| Compound | Symmetry | Case | Theory | Remark | Result |
|---|---|---|---|---|---|
| Bi2SbSe3 | #164 | As substituting for Bi (site 2 of 2), 1 in 12 | rVV10 | - | calculated gap between filled and empty levels 0.000 eV |
| SrPb3Ti4O12 | #38 | In substituting for Pb (site 1 of 3), 1 in 6 | hybrid DFT (HSE06) | - | calculated gap between filled and empty levels 1.275 eV; net spin moment of the cell 1 μB; largest spin moment on one atom 0.467 μB |
| Cu6MnWSe8 | #115 | As substituting for Se (next to 3 Cu and 1 Mn), 1 in 16 | hybrid DFT (HSE06) | - | calculated gap between filled and empty levels 0.174 eV; net spin moment of the cell 5 μB; largest spin moment on one atom 3.867 μB |
| SnGeSeTe | #6 | neutral Te antisite on the Sn site, 32-atom cell | hybrid DFT (HSE06) | - | calculated gap between filled and empty levels 0.000 eV |
| Pb6SeTe5 | Pmmm | Sb substituting for Te (site 3 of 3), 1 in 10 | r2SCAN+SOC | - | calculated gap between filled and empty levels 0.000 eV |
| In2Ga6As5Sb3 | #156 | P substituting for As (site 3 of 5), 1 in 15 | DFT-PBEsol | - | calculated gap between filled and empty levels 0.000 eV |
| RbCl2 | #139 | Se substituting for Cl (6-fold site), 1 in 20 | DD-r2SCANH | doubtful: the cell's symmetry or starting geometry may have kept it from a lower structure | calculated gap between filled and empty levels 2.744 eV |
| B20 CoSi | - | Cu substituting for Si, 1 in 16 | vdW-DF2 | doubtful: the moment doesn't fit the electron count, so bands are partly filled on this k-mesh | calculated gap between filled and empty levels 0.000 eV |
| InPS3Se | P1 | Cl substituting for S (site 2 of 3), 1 in 18 | DFT-PBEsol | - | calculated gap between filled and empty levels 0.422 eV |
| In2Ga2Se3Te | #156 | - | rVV10 | - | calculated gap between filled and empty levels 0.000 eV |
| Ga15HgP8As8 | #1 | - | MS1 | - | calculated gap between filled and empty levels 0.000 eV |
| β-V2O5 | #11 | Sc substituting for vanadium (4-fold site), 1 in 8 | DD-r2SCANH | - | calculated gap between filled and empty levels 1.589 eV; net spin moment of the cell 2 μB; largest spin moment on one atom 0.631 μB |